According to r²SCAN, Pt₉RhMg₂ (#123) has an electric field gradient Vzz at Mg of -0.07 ×10²¹ V/m², a quadrupole asymmetry parameter for magnesium of 0.00, a modulus of the magnesium nuclear quadrupole coupling e²Qq/h of 0.349 MHz, a highest nuclear quadrupole resonance frequency of magnesium of 0.105 MHz, an electric field gradient Vzz at Rh of 1.62 ×10²¹ V/m² and a quadrupole asymmetry parameter for rhodium of 0.00. At the r²SCAN level, CsCa(N₃)₃·H₂O (#2) shows an electric field gradient Vzz at Cs of 3.82 ×10²¹ V/m², a quadrupole asymmetry parameter for cesium of 0.54, a modulus of the cesium nuclear quadrupole coupling e²Qq/h of 0.317 MHz, a highest nuclear quadrupole resonance frequency of cesium of 0.066 MHz, an electric field gradient Vzz at Ca of 1.13 ×10²¹ V/m² and a quadrupole asymmetry parameter for calcium of 0.65. According to r²SCAN, YScCuAg (P4mm) has an electric field gradient Vzz at Cu of -0.39 ×10²¹ V/m², a quadrupole asymmetry parameter for copper of 0.00, a modulus of the copper nuclear quadrupole coupling e²Qq/h of 2.06 MHz, a highest nuclear quadrupole resonance frequency of copper of 1.03 MHz, an electric field gradient Vzz at Ag of -4.04 ×10²¹ V/m² and a quadrupole asymmetry parameter for silver of 0.00. According to r2SCAN+rVV10, KCmGeS₄ (#4) has an electric field gradient Vzz at K of 0.85 ×10²¹ V/m², a quadrupole asymmetry parameter for potassium of 0.23, a modulus of the potassium nuclear quadrupole coupling e²Qq/h of 1.25 MHz, a highest nuclear quadrupole resonance frequency of potassium of 0.628 MHz, an electric field gradient Vzz at Ge of -2.93 ×10²¹ V/m² and a quadrupole asymmetry parameter for germanium of 0.64.